PBE0 run on wurtzite AlN, H–Zn complex (H_i–Zn_Al) finished: binding energy (positive if they attract) (Zn_Al(0) + H_i(+1) → Zn_Al–H_i(+1)) = 0.47 eV, binding energy (positive if they attract) (Zn_Al(-1) + H_i(+1) → Zn_Al–H_i(0)) = 1.29 eV, binding energy (positive if they attract) (Zn_Al(-1) + H_i(-1) → Zn_Al–H_i(-2)) = -0.40 eV
r2SCAN+rVV10 with HSE06 band edges run on Cd2ZnTe2Se (Cmc21), F on Te's site, in the growth that favours it most finished: formation energy with Fermi level in mid gap = 1.25 eV
r2SCAN meta-GGA run on Ruddlesden–Popper Ba3Sn2O7, neutral vacant Sn site, Sn-rich conditions finished: formation energy = 9.98 eV
r2SCAN meta-GGA run on double perovskite NaLa2OsO6(11-3) surface, O termination above 2 O, from the bulk band edges finished: ionization potential = 4.68 eV
HSE06 hybrid DFT run on HfZrO4 (Pc), W–Si complex (W_Hf–Si_Hf), compositionally ordered alloy (remark: some electrons of Si_Hf–W_Hf(-6) may be the host's own; Si_Hf–W_Hf(-6) may not be converged; the host may rearrange around Si_Hf–W_Hf(-6); some electrons of Si_Hf(-2) may be the host's own; some electrons of W_Hf(-4) may be the host's own) finished: binding energy (positive if they attract) (Si_Hf(-2) + W_Hf(-4) → Si_Hf–W_Hf(-6)) = -0.38 eV
r2SCAN with HSE06 band edges run on SrLaMgTaO6 (Pc), Sr vacancy finished: unpaired electrons (charge +2) = 2, unpaired electrons (charge -1) = 1, unpaired electrons (charge -2) = 0.00
r2SCAN meta-GGA run on half-Heusler ScRhTe(111) surface, half a layer of Te termination above Rh, from the bulk band edges finished: ionization potential = 4.82 eV
r2SCAN meta-GGA run on monoclinic fergusonite-type HoNbO4(010) surface, 2 O termination above Ho finished: outer atoms move out from slab middle (O) = -0.03 Å